ScCoSi (Pnma), (201) surface | r²SCAN | surface formation energy 1.9 J/m²
tetragonal Y2WC2Se2 (I4/mmm, No. 139) | r²SCAN | compression modulus 96 GPa
tetragonal MgTi3V2Si2O16 (P-4, No. 81) | r²SCAN | E_form -2.9 eV per atom
KCa4Fe2TiSbO11 (P21) | r²SCAN | total magnetic moment per atom 0.0 μB per atom
TaWN2 (P-6m2), (10-12) surface | r²SCAN | surface formation energy 2.2 J/m²
MoTeSe (P-6m2) | r²SCAN+rVV10 | E_form -0.5 eV per atom
monoclinic MgHf5N6 (C2/m, No. 12) | r²SCAN | volume 11 Å³ per atom
orthorhombic TiO2 (Pbcn, No. 60) | r²SCAN | effective static dielectric constant seen by a point charge 328.7
La2CoFeO6 (R-3) | r²SCAN+U | volume 12 Å³ per atom
trigonal CsSc9Ir8Pt4Al5Te2 (P3m1, No. 156) | r²SCAN | crystal density 9.80 g/cm^3 | E_hull (compound itself excluded from the hull) 77 meV atom⁻¹ | cohesive energy Ec 5.93 eV per atom | DOS at the Fermi level 0.18 per eV per atom
(010)-oriented monoclinic ZnTiN2 surface (Cm, No. 8) | r²SCAN+rVV10 | ionisation energy 4.7 eV
hexagonal Sr3CoN3 (P63/m, No. 176) | r²SCAN (remark: the magnetic order is undecided) | largest local moment 2.19 μ_B | Js 0.00 T
monoclinic RhAsSe (P21, No. 4) | HSE06 | computed smallest direct band-gap energy Eg,dir 1.25 eV | computed Eg^SOC 1.10 eV
HgSc2HfS6 (I41/amd) | r²SCAN | total magnetic moment per atom 0.0 μB per atom
monoclinic LiPtRhO4 (P2/m, No. 10) | r²SCAN | crystal density 7.58 g/cm^3 | E_hull (compound itself excluded from the hull) 106 meV atom⁻¹ | cohesive energy Ec 4.47 eV per atom
orthorhombic Mn2GeTe (Ima2, No. 46) | r²SCAN | crystal density 5.64 g/cm^3 | E_hull (compound itself excluded from the hull) 287 meV atom⁻¹ | cohesive energy Ec 3.24 eV per atom | DOS at the Fermi level 0.07 per eV per atom